Calculated properties

the reaction C2H6* → 2 CH3* on Cu(111) | RPBE//rev-vdW-DF2 (remark: the reactant is unbound in this method, so this means little) | forward barrier E_a,fwd, referenced to the adsorbed reactant 3.15 eV
amorphous indium zinc oxide with an atomic In:Zn ratio of 1:3, O atom (bonded to 4 Zn at 1.91 to 2.05 Å), defect-free, melt-quenched sample 1 | r2SCAN with semicore states (remark: such values missed their lab check; a learned potential made the glass) | ¹⁷O NMR quadrupolar coupling parameter C_Q -2.30 MHz
BN (F-43m), S on N's site, charge +1, no free-carrier scattering, 1e20 defects/cm³ | r2SCAN + T-matrix and Boltzmann transport (remark: this method missed its lab check on dopants that give free carriers) | κ_L (300 K, defect mass perturbation only) 527 W/(m·K)
alpha-quartz SiO2 (P3221), interstitial C, charge +1, spin 1/2, about C1 symmetry | PBEsol on HSE06 geometries (remark: a lower, rearranged state exists) | total spin-up minus spin-down population of the C atoms 0.24 electrons | total spin-up minus spin-down population of the O atoms 0.57 electrons | total spin-up minus spin-down population of the Si atoms 0.19 electrons
Ce-doped t-HfO2 (P42/nmc, 9.38% Ce on cation sites), unstressed, disorder represented by a single Hf29Ce3O64 quasirandom cell | HSE06 (remark: not checked against measurements) | average ion-clamped dielectric constant ε_∞ 4.59
polar Pca2₁ phase of HfO2 with 6.25 cat.% Lu and 6.25 cat.% Nb, no applied stress, one quasirandom Hf28Lu2Nb2O64 supercell, single-domain homogeneous reversal, Pbcm-mediated, O crossing from one side of the cation planes to the other | r2SCAN+rVV10 (remark: this method missed its lab check; real films switch at far lower fields) | intrinsic coercive field from max. dE/dP along the path, forward switching 17.3 MV/cm | intrinsic coercive field from the maximum slope of the switching path, backward 17.2 MV/cm
polar orthorhombic (Pca21) ZrO2 with Ge on 6.25% of the cation sites, (111) film, -2% biaxial strain, Zr30Ge2O64 SQS cell, homogeneous polarization switching with polar and spacer layers interchanged | r2SCAN+rVV10 | anion switching displacement relative to the cations (mean) 0.486 Å | effective anion charge averaged over the switching path -1.95 e
gaseous SiBrI2⁺, singlet, cation of: bromodiiodosilyl radical | ωB97X-D3(BJ) | net Hirshfeld charge on the Si atom 0.38 e | net Hirshfeld charge on the Br atom 0.14 e | Hirshfeld atomic charge of each I 0.24 e
an interstitial O2 molecule in amorphous In-Ga-Zn oxide (In:Ga:Zn = 2:1:2) | r2SCAN (remark: a learned potential made the glass; not checked against measurements, and a related check on crystals missed) | site-to-site spread (1σ) in the 0/-2 transition level for sites next to voids 0.19 eV | site-to-site spread (1σ) in the 0/-1 transition level for sites next to voids 0.18 eV | site-to-site spread (1σ) in the -1/-2 transition level for sites next to voids 0.21 eV
gas-phase dissociative electron attachment e⁻ + TaCl4(OiPr) → TaCl4⁻ + OiPr | r2SCAN-D4//ωB97X-D3(BJ) (remark: not checked against measurements; a ground state's spin is unsure) | thermochemical reaction threshold ΔE(0 K) 2.47 eV
bare AlN(10-10), reaction Hf(NMe2)4 → Hf(NMe2)3* + NMe2* (dissociative adsorption), 0.93 nm² cell | HSE06-D3(BJ)//r2SCAN+rVV10 (remark: not checked against measurements) | ΔE_rxn from the separated reactants to the product -5.75 eV | reaction energy at the most stable site found, from separated reactants to product -6.15 eV
Mo (Im-3m), free-standing 0.67 nm thick (110) film, 3 atomic layers, with 7.1 Cl atoms/nm² adsorbed in an ordered layer on the top face | r2SCAN (remark: not checked against measurements; the adsorbed atoms are so close that they probably repel and overlap) | [E(slab + n Cl) − E(slab) − (n/2) E(Cl2)]/n without ZPE -2.87 eV
NHNH adsorbed on Ru(0001) | detailed balance with unit sticking on r2SCAN+rVV10//rev-vdW-DF2 (remark: the same calculation in rev-vdW-DF2 missed its lab check on binding energies) | lg(k_des/s⁻¹) at T = 200 °C -12.4 | lg(k_des/s⁻¹) at T = 300 °C -7.2 | lg(k_des/s⁻¹) at T = 400 °C -3.6
Ge, substitutional Cd atom (CdGe) | DD-RSH-CAM (remark: a further charge may be stable; a charge may not be stable; this method missed its lab check) | lowest stable defect charge state -2 e
gaseous Bi(NH2), name: amidobismuth | B2GP-PLYP-D3(BJ)//ωB97X-D3(BJ) (remark: the singlet is spin-contaminated, so the true gap is probably about twice this) | ΔE_elec(singlet − triplet) 0.25 eV
gas-phase dissociative ionization e⁻ + GeMe(NH2) → GeMe⁺ + NH2 + 2 e⁻ | PBE0-D3(BJ)//ωB97X-D3(BJ) (remark: not checked against measurements) | thermochemical reaction threshold ΔE(0 K) 10.70 eV
a-InGaZnO4 cooled at a rate of 3 × 10¹² K/s, Ga atom (neighbours O at 1.83, 1.91, 1.91, 1.99 and 2.13 Å; H at 2.13 Å; nearest metal Ga at 2.89 Å; 2.13 Å from the defect) at interstitial H (charge 0; as H on metal; nearest metals In at 2.0 Å, Ga at 2.1 Å, Ga at 2.7 Å, Ga at 2.7 Å and In at 2.8 Å) | HSE06 on r2SCAN geometries (remark: a learned potential made the glass; the structure isn't a minimum in HSE06; this form is never the stable one in HSE06) | N_s↑ − N_s↓ in the atom's PAW sphere -0.004 electrons | α minus β p-electron population in the atom's PAW sphere -0.004 electrons | d spin density integrated over the atom's PAW sphere 0.007 electrons
a C dangling bond (backed by three Si) near the interface of SiO2 on the polar faces of 4H-SiC, 0.8 Å into the 4H-SiC from interface 2, the C face, (000-1), of 4H-SiC against SiO2, total charge 0, reaction: among the atoms of C• + HCl, a step that breaks Cl-H and forms Si-Cl and O-H | HSE06 (remark: one path at one site in one model; a more direct path may be much lower; not checked against measurements) | apparent reaction barrier measured from the isolated neutral dangling bond and gaseous HCl 1.97 eV
gaseous diethyl ether (Et2O), C atom (bonded to 2 H, O and C; one of 2 alike), molecule in isolation | RPBE ΔSCF on r2SCAN+rVV10 geometries | vacuum-referenced C 1s core-level binding energy calibrated against one experimental peak 291.90 eV | C 1s core-level shift with respect to C bound to 4 H atoms in gaseous CH4 1.06 eV
Si (001) (2×1 phase, H-capped elsewhere), band of the twist of SiH2 bonded to Cl and Ge (one mode per cell) at the reacting site after the step SiH2Cl2(g) → SiH2Cl* + Cl* (at the two atoms of one dimer (bare Si and bare Ge)), slab model with a cell area of 2.4 nm² | r2SCAN+rVV10 (remark: the product may have lower forms) | wave number (harmonic) 693 cm⁻¹ | harmonic frequency with H replaced by D 498 cm⁻¹
amorphous In-Ga-Zn-O (In:Ga:Zn = 4:1:1), O atom (neighbours Ga at 1.82 Å (which has 4 O), Ga at 1.87 Å (4 O), Zn at 2.05 Å (4 O); 3.23 Å from the defect) at an O vacancy holding one H (charge +1; as H on metal; the missing O was bonded to 1 In and 2 Ga; nearest metals Ga at 1.8 Å, In at 2.3 Å, Ga at 2.7 Å, In at 3.6 Å and In at 3.6 Å) | HSE06 ΔSCF on r2SCAN geometries (remark: not checked against measurements; a learned potential made the glass; without the cell's charged background, about 0.2 eV higher per unit of positive charge) | ΔE_B(O 1s) with respect to the pristine-film O average 0.81 eV
splitting of a free GeCl4(NH3) molecule into neutral GeCl3(NH3) and Cl fragments | ωB97M-V//ωB97X-D3(BJ) (remark: not checked against measurements) | BDE(0 K) 3.37 eV
amorphous In-Ga-Zn-O (In:Ga:Zn = 2:1:3), O atom (bonded to 1 In and 3 Zn; 3.92 Å from the defect) at an O vacancy holding one H (charge -1; as H on metal; the missing O was bonded to 2 In and 2 Zn; nearest metals Zn at 1.9 Å, In at 1.9 Å, Zn at 2.3 Å, In at 2.6 Å and Zn at 3.7 Å) | HSE06 on r2SCAN geometries (remark: such values missed their lab check; a learned potential made the glass; it may ionize in a larger cell; metals trap two of the electrons, and in HSE06 such forms are almost never as stable as charge +1) | ¹⁷O NMR quadrupolar coupling parameter C_Q -1.80 MHz
gas-phase dissociative electron attachment e⁻ + mmp → CH3OCH2C(CH3)2⁻ (as loosely held pieces) + O, parent molecule: 1-methoxy-2-methyl-2-propoxyl radical | PBE0-D3(BJ)//ωB97X-D3(BJ) (remark: not checked against measurements) | thermochemical reaction threshold ΔE(0 K) 3.01 eV
MgO, Li substituting for Mg (LiMg), defect charge of -1 | r2SCAN | off-center displacement of Li 0.00 Å
β-Ga2O3 (C2/m), C–F defect pair (CO–FO), charge 0, spin 1/2, on the O site with 3 Ga at a mean 1.91 Å and the O site with 3 Ga at a mean 1.87 Å, about C1 symmetry, nucleus: O with 3 Ga at 1.84 to 1.95 Å, 2.81 Å from the atom with the most spin | r2SCAN on HSE06 geometries (remark: this charge is never the stable one; in a test radical the isotropic part was over 25% off the all-electron value) | Fermi contact hyperfine coupling a_iso of ¹⁷O -29.0 MHz | electron–nuclear dipolar coupling constant T for ¹⁷O (A∥ = A_iso + 2T) -6.98 MHz
wurtzite GaN doped with 8.33% Gd on the cation sites, (0001) film, in-plane biaxial strain 0%, a single quasi-random Ga44Gd4N48 configuration | LDA (remark: not checked against measurements) | a lattice parameter 3.209 Å | cell parameter c 5.181 Å
amorphous organosilicate dielectric (SiCOH) averaging 0.67 methyl groups per silicon atom (simulated as Si27C18O45H54), one CO molecule, at the migration bottleneck of one glass model, centred 1.38 Å from the nearest atom before gas insertion, tightest contact 2.39 Å from guest O to host H | PBE0-D3(BJ) on r2SCAN+rVV10 geometries (remark: not checked against measurements; the glass is a bond-switching model; one of the path's saddles is unconfirmed, so the barrier may be too low) | activation energy for permeation, from the gas phase to the top of the easiest path through the glass 0.21 eV | diffusion energy barrier ΔE_diff (top of the easiest pathway through the glass, with the lowest-energy site as zero) 0.48 eV
Mo(PF3)(a) → Mo(a) + PF3(a) on the Mo3Si(110) surface terminated by Si | optB88-vdW//rev-vdW-DF2 (remark: the same calculation in rev-vdW-DF2 missed its lab check; no saddle was found on the path) | barrier along the proposed path, relative to the adsorbed reactant 1.11 eV
the gas-phase reaction TaHI4 → TaI3 + HI | transition-state theory on ωB97M-V (remark: not checked against measurements; spin-contaminated; the products need a change of spin) | log10 k∞ (s⁻¹) at 200 °C -10.1 | log10 k∞ (s⁻¹) at 300 °C -6.0 | log10 k∞ (s⁻¹) at 400 °C -3.0
β-Si3N4(0001) with 6.0 OH/nm² and 6.0 NH/nm², reaction O-H* + Hf(NEtMe)4 → O-Hf(NEtMe)3* + HNEtMe (Hf(NEtMe)4 = tetrakis(ethylmethylamido)hafnium), 1.50 nm² supercell, gas pressure 10 Pa | transition-state theory on r2SCAN+rVV10 (remark: this method missed its lab check on sticking probabilities; an upper limit; no saddle was found; the slab has a lower form) | common logarithm of the net per-site reaction rate in s⁻¹ at 150 °C, competition from other reactions ignored 4.1 | common logarithm of the net per-site reaction rate in s⁻¹ at 250 °C, competition from other reactions ignored 4.1 | common logarithm of the net per-site reaction rate in s⁻¹ at 350 °C, competition from other reactions ignored 4.0 | common logarithm of the net per-site reaction rate in s⁻¹ at 450 °C, competition from other reactions ignored 4.0
[AlCl(OH2)]⁻ (loose complex) → Cl⁻ + Al(OH2) in the gas phase | ωB97M-V//ωB97X-D3(BJ) (remark: not checked against measurements; a structure keeps a stray imaginary mode) | dissociation energy D_0 1.79 eV